First-principles data

Compound	Space group	Theory	Result
As2MnSr2	Ibam, orthorhombic	r2SCAN+rVV10	root-mean-square displacement of arsenic atoms along a at 298 K 0.108 Å; rms vibrational amplitude of As in the b direction at 298 K 0.098 Å; u_rms,∥c(As, 298 K) 0.090 Å
Lu2O4Sr	Cmcm, orthorhombic	DFT-r2SCAN	root-mean-square displacement of strontium atoms along a at 298 K 0.068 Å; rms vibrational amplitude of Sr in the b direction at 298 K 0.078 Å; u_rms,∥c(Sr, 298 K) 0.088 Å; root-mean-square displacement of lutetium atoms along a at 298 K 0.064 Å; rms vibrational amplitude of Lu in the b direction at 298 K 0.065 Å; u_rms,∥c(Lu, 298 K) 0.065 Å
AgAuK2Te2	P-6m2, hexagonal	r2SCAN+rVV10	u_rms,∥c(Te, 298 K) 0.162 Å; √⟨u_⊥c²⟩ of Te at 298 K 0.107 Å
SrCaLaSbO6	Pc	DFT-r2SCAN	root-mean-square displacement of strontium atoms along a at 298 K 0.083 Å; rms vibrational amplitude of Sr in the b direction at 298 K 0.083 Å; u_rms,∥c(Sr, 298 K) 0.085 Å; root-mean-square displacement of calcium atoms along a at 298 K 0.071 Å; rms vibrational amplitude of Ca in the b direction at 298 K 0.070 Å; u_rms,∥c(Ca, 298 K) 0.072 Å
O3RuSr	C2/m, monoclinic	DFT-r2SCAN	root-mean-square displacement of oxygen atoms along a at 298 K 0.074 Å; rms vibrational amplitude of O in the b direction at 298 K 0.072 Å; u_rms,∥c(O, 298 K) 0.075 Å
Ba2MnO8P2	P2_1/c, monoclinic	r2SCAN+U	root-mean-square displacement of phosphorus atoms along a at 298 K 0.092 Å; rms vibrational amplitude of P in the b direction at 298 K 0.094 Å; u_rms,∥c(P, 298 K) 0.085 Å; root-mean-square displacement of oxygen atoms along a at 298 K 0.131 Å; rms vibrational amplitude of O in the b direction at 298 K 0.131 Å; u_rms,∥c(O, 298 K) 0.126 Å
B6Ba7GeO18	R-3, rhombohedral	DFT-r2SCAN	u_rms,∥c(O, 298 K) 0.100 Å; √⟨u_⊥c²⟩ of O at 298 K 0.106 Å
As4GeZn2	Pnma, orthorhombic	DFT-r2SCAN	root-mean-square displacement of arsenic atoms along a at 298 K 0.092 Å; rms vibrational amplitude of As in the b direction at 298 K 0.092 Å; u_rms,∥c(As, 298 K) 0.094 Å
wolframite NiO4W	-	r2SCAN+U	root-mean-square displacement of nickel atoms along a at 298 K 0.068 Å; rms vibrational amplitude of Ni in the b direction at 298 K 0.069 Å; u_rms,∥c(Ni, 298 K) 0.064 Å; root-mean-square displacement of tungsten atoms along a at 298 K 0.062 Å; rms vibrational amplitude of W in the b direction at 298 K 0.055 Å; u_rms,∥c(W, 298 K) 0.051 Å
Ag2Cr2S6Ti	P-31m, trigonal	DFT-r2SCAN	u_rms,∥c(S, 298 K) 0.112 Å; √⟨u_⊥c²⟩ of S at 298 K 0.092 Å
Li2O4SiZn	Pmn2_1, orthorhombic	DFT-r2SCAN	root-mean-square displacement of silicon atoms along a at 298 K 0.063 Å; rms vibrational amplitude of Si in the b direction at 298 K 0.067 Å; u_rms,∥c(Si, 298 K) 0.067 Å; root-mean-square displacement of oxygen atoms along a at 298 K 0.078 Å; rms vibrational amplitude of O in the b direction at 298 K 0.079 Å; u_rms,∥c(O, 298 K) 0.081 Å
ZrSe2	P21/m	DFT-r2SCAN	root-mean-square displacement of zirconium atoms along a at 298 K 0.092 Å; rms vibrational amplitude of Zr in the b direction at 298 K 0.083 Å; u_rms,∥c(Zr, 298 K) 0.090 Å; root-mean-square displacement of selenium atoms along a at 298 K 0.091 Å; rms vibrational amplitude of Se in the b direction at 298 K 0.095 Å; u_rms,∥c(Se, 298 K) 0.083 Å
YAsP4	P21/m	DFT-r2SCAN	root-mean-square displacement of yttrium atoms along a at 298 K 0.089 Å; rms vibrational amplitude of Y in the b direction at 298 K 0.079 Å; u_rms,∥c(Y, 298 K) 0.075 Å; root-mean-square displacement of arsenic atoms along a at 298 K 0.089 Å; rms vibrational amplitude of As in the b direction at 298 K 0.083 Å; u_rms,∥c(As, 298 K) 0.084 Å
AsBrHg3S4	P6_3mc, hexagonal	DFT-r2SCAN	u_rms,∥c(Hg, 298 K) 0.236 Å; √⟨u_⊥c²⟩ of Hg at 298 K 0.147 Å; u_rms,∥c(As, 298 K) 0.146 Å; √⟨u_⊥c²⟩ of As at 298 K 0.121 Å; u_rms,∥c(S, 298 K) 0.164 Å; √⟨u_⊥c²⟩ of S at 298 K 0.126 Å
CsZr2(AsO4)3	R-3c	DFT-r2SCAN	u_rms,∥c(O, 298 K) 0.115 Å; √⟨u_⊥c²⟩ of O at 298 K 0.127 Å
B6Ba7BiO18	R-3, rhombohedral	DFT-r2SCAN	u_rms,∥c(O, 298 K) 0.110 Å; √⟨u_⊥c²⟩ of O at 298 K 0.124 Å